DFT results

amorphous In-Ga oxide (In:Ga = 2:1), hydroxyl's O at interstitial H (charge +1)
functional: HSE06 ΔSCF on r2SCAN geometries
remark: a learned potential made the glass; without the cell's charged background, about 0.2 eV higher per unit of positive charge; some sites include a lasting rearrangement of the glass
mean shift in O 1s core-electron binding energy (ΔCEBE) across 8 sites, measured from the oxygen average in the defect-free film: 1.58 eV
O 1s chemical shift with respect to the average O 1s binding energy in the defect-free film, lowest of 8 sites: 1.10 eV
highest O 1s core-level shift among 8 sites, relative to the mean O 1s binding energy of the defect-free film: 2.09 eV
O 1s BE shift vs. the defect-free film's O mean (average of the 3 sites with 3 In as bonded neighbors): 1.63 eV
average O 1s binding energy of the 3 sites bonded to 1 In and 2 Ga minus the average for O in the defect-free film: 1.81 eV

CH$_2$NH(ads) on TiN(100) with N/Ti termination
functional: rev-vdW-DF2
remark: this method missed its lab check on binding energies
Gibbs adsorption energy within the harmonic approximation at 200 °C and 10 Pa: 0.17 eV
Gibbs adsorption energy within the harmonic approximation at 300 °C and 10 Pa: 0.41 eV
Gibbs adsorption energy within the harmonic approximation at 400 °C and 10 Pa: 0.65 eV

antipolar orthorhombic (Pbca) HfO$_2$ doped with 6.25 cat.% Mg, charge-compensated by oxygen vacancies on 3.12% of the O sites, no applied stress, one SQS realization with cell contents Hf$_{30}$Mg$_2$O$_{62}$
functional: r²SCAN
remark: not checked against measurements
shortest edge length of the pseudo-cubic unit cell: 5.011 Å
middle pseudocubic lattice parameter: 5.074 Å
maximum pseudocubic lattice parameter: 5.204 Å

outward diffusion of C at the Si-terminated PtSi(011) surface, axes b < a < c, 1.3 C atoms/nm², from its most stable site 2.37 to 4.73 Å deep to that up to 2.37 Å deep
functional: RPBE + harmonic transition-state theory on rescaled rev-vdW-DF2 geometries and vibrations
remark: not checked against measurements
log₁₀(k/s⁻¹) at 200 °C: 6.6
log₁₀(k/s⁻¹) at 300 °C: 7.8
log₁₀(k/s⁻¹) at 400 °C: 8.6